With PBEsol+U+V, we obtain for CaMgFeF6 (calcium magnesium iron fluoride) [No. 149] a d-orbital contribution to the valence band maximum from PBEsol+U+V of 87 %, a mean linear-response U of 6.23 eV and a linear-response inter-site V averaged over the ligands of 1.33 eV. Calculations on FeO8S2Sr [No. 2] with PBEsol+U+V yield a d-orbital contribution to the valence band maximum from PBEsol+U+V of 11 %, a mean linear-response U of 8.03 eV and a linear-response inter-site V averaged over the ligands of 1.36 eV. Calculations on FeZrF6 [Immm] with PBEsol+U+V yield a d-orbital contribution to the valence band maximum from PBEsol+U+V of 84 %, a mean linear-response U of 7.45 eV and a linear-response inter-site V averaged over the ligands of 1.46 eV. Calculations on RaBaCoF6 (radium barium cobalt fluoride) [No. 107] with PBEsol+U+V yield a d-orbital contribution to the valence band maximum from PBEsol+U+V of 46 %, a mean linear-response U of 7.03 eV and a linear-response inter-site V averaged over the ligands of 1.28 eV.